DFT results

orthorhombic TaMnAl (#74)
functional: DFT (r2SCAN)
rigidity modulus: 128 GPa
Young's modulus E: 298 GPa

tetragonal Ti$_{2}$MoAu (#123)
functional: DFT (r2SCAN)
E$_{form}$ of the lowest-energy stoichiometric antisite pair: 1.09 eV

tetragonal Ra$_{3}$Er$_{2}$O$_{5}$Cl$_{2}$ (#139)
functional: hybrid DFT (HSE06)
remark: 4f levels left out
calculated energy band gap: 5.2 eV

Bi2Ru2O7 (Fd-3m)
functional: DFT-PBEsol
volume per atom: 12 Å³ per atom

orthorhombic WRuP (#62)
functional: hybrid DFT (HSE06)
calculated energy band gap: 0.0 eV

orthorhombic MgVO$_{3}$ (#63)
functional: hybrid DFT (HSE06)
calculated energy band gap: 4.2 eV

monoclinic Ti$_{5}$TaC$_{5}$ (#8), slab: large
functional: RPBE
ΔE_H (RPBE): -0.92 eV
ΔE_N (RPBE): -2.57 eV
RPBE adsorption energy of H relative to that of N: 1.644 eV

orthorhombic Sc$_{2}$Mg (#63)
functional: DFT-PBEsol
density ρ: 2.75 g/cm3
energy relative to competing phases: -6 meV per atom
DOS(E$_{F}$): 1.39 per eV per atom

monoclinic Ni$_{13}$In$_{9}$ (#12)
functional: DFT (r2SCAN)
net magnetization: 0.0 μB per atom

NiAs-type niobium monosulfide(20$\bar{2}$1) surface
functional: DFT (r2SCAN)
vacuum work function: 3.9 eV

hexagonal Zr$_{2}$VRe$_{3}$ (#194)
functional: DFT (r2SCAN)
density ρ: 12.80 g/cm3
energy relative to competing phases: -21 meV per atom
E$_{coh}$ per atom: 6.79 eV atom⁻¹
DOS(E$_{F}$): 0.72 per eV per atom

(XeF2)(IF5) (I4/m), (103) surface
functional: r2SCAN+rVV10
surface energy γ: 0.2 J/m²

Y3BBr3 (I4132)
functional: DFT (r2SCAN)
density ρ: 4.85 g/cm3
energy relative to competing phases: -36 meV per atom
E$_{coh}$ per atom: 4.72 eV atom⁻¹
DOS(E$_{F}$): 0.30 per eV per atom

tetragonal Fe$_{3}$Pt$_{4}$Ag (#123)
functional: DFT (r2SCAN)
density ρ: 15.08 g/cm3
energy relative to competing phases: 64 meV per atom
E$_{coh}$ per atom: 5.17 eV atom⁻¹
DOS(E$_{F}$): 0.43 per eV per atom

RhSe2Cl7 (P21/c), Na on Rh's site
functional: the study of a defect (r2SCAN+rVV10, against HSE06's band edges)
E$_{form}$ (mid-gap Fermi level, growth conditions favoring the defect): 1.43 eV

monoclinic C$_{6}$H$_{8}$N$_{4}$S (#14)
functional: r2SCAN+rVV10
E$_{ST}$ (hole): 0.303 eV
separation between the STH level and the top of the valence band: 0.74 eV